Simulation summary

Compound	Space group	Case	Theory	Remark	Calculated E_g [eV]	experimental value
SnGeSi	P-3m1	+5.4% [11-20]/[1-100] shear strain	r²SCAN	-	0.00	-
AgCdVSO3	P1	on the lattice of AgZnVSO3	r²SCAN	-	1.69	-
NbVO5	Ama2	-	GGA-PBEsol	-	2.08	-
ScInS2	R3m	-3.6% (0001) biaxial strain, out-of-plane dimension fixed	LDA	-	0.00	-
In2Al4P5Sb	P3m1	-	HSE	-	1.04	-
BSi2P	I-42d	at 8 GPa	AM05	doubtful: the gap is so narrow that the bands may be crossed or inverted	0.12	-
CsCl-type NiAl	-	-	AM05	-	0.00	band gap 0 eV (CsCl structure, metallic, no gap)
Ti4GaSn	P-6m2	-	GGA-PBEsol	-	0.00	-